| Crystal | System | Method | Remark | ΔE_vac relative to the adsorbate-free surface [eV] |
|---|---|---|---|---|
| α-cristobalite SiO₂(101) surface with 2.4 OSi(CH3)3 and 2.4 OH groups per nm² | reacted O2 (turned into CH3O2 (with CH3 from the slab, on Si)), θ = 0.61 nm⁻² | r²SCAN on r²SCAN+rVV10 geometries | one of several forms of this termination; other products may be lower | -0.10 |